At the HSE level, Cu2SiO3 (P6_3/mmc) shows a magnetization M of 0.00 μ_B/atom. According to r²SCAN, Ti2Pt3Al2Ge2 (P3m1) has a magnetization M of 0.00 μ_B/atom. According to r2SCAN+U, rhombohedral CoLaO3 has a magnetization M of 0.00 μ_B/atom. When CoLaO3 (perovskite, pseudocubic) is measured, the saturation moment per atom is 0.7 μB (10 K, per Co, at 25 kOe in plane; epitaxial film, tensile-strained on SrTiO3/Si(100), SQUID magnetometry). According to r2SCAN+rVV10, Al2Y2SrGe2Te3 (Cm) has a magnetization M of 0.00 μ_B/atom. According to r2SCAN+rVV10, B3Se2S (P-3m1) has a magnetization M of 0.00 μ_B/atom. According to r²SCAN, KY4Th3As6Te2 (P2/m) has a magnetization M of 0.00 μ_B/atom. At the r²SCAN level, MgB7 (Imma) shows a magnetization M of 0.00 μ_B/atom. At the r²SCAN level, Hf3Sc2C4N (R-3m) shows a magnetization M of 0.00 μ_B/atom. According to r²SCAN, AlLuSeS2 (R3m) has a magnetization M of 0.00 μ_B/atom. At the r²SCAN level, Ni4B3 (P2_1/c) shows a magnetization M of 0.00 μ_B/atom. According to r2SCAN+rVV10, LaB3O6 (R-3c) has a magnetization M of 0.00 μ_B/atom. According to r²SCAN, MoSnO3 (R-3) has a magnetization M of 0.00 μ_B/atom. According to r2SCAN+rVV10, Pd6Ge2Bi (Pnma) has a magnetization M of 0.00 μ_B/atom. At the r²SCAN level, Hf16Zr7Ge8MoO64 (P-42m) (remark: the magnetic order is undecided) shows a magnetization M of 0.02 μ_B/atom. At the r²SCAN level, Ti9Si12Se2S (I-4m2) shows a magnetization M of 0.00 μ_B/atom. According to HSE, NaSc7V7O32Cl (Fmm2) has a magnetization M of 0.00 μ_B/atom. At the HSE level, MgRa2H2S2 (Pnma) shows a magnetization M of 0.00 μ_B/atom. At the r²SCAN level, InHf3N (Pm-3m) shows a magnetization M of 0.00 μ_B/atom. According to HSE, HgCuLiSiS4 (I-4) has a magnetization M of 0.00 μ_B/atom. According to r2SCAN+rVV10, SnNiF8 (Imm2) has a magnetization M of 0.00 μ_B/atom. According to r²SCAN, CuPt7Y6 (R-3) has a magnetization M of 0.00 μ_B/atom. According to r²SCAN, NbO2Cl (P4/n) has a magnetization M of 0.00 μ_B/atom. At the r²SCAN level, NaZr8Al2Sn4N4 (Pm) shows a magnetization M of 0.00 μ_B/atom. According to r2SCAN+rVV10, Sn2Th5As4N4 (R-3m) has a magnetization M of 0.00 μ_B/atom.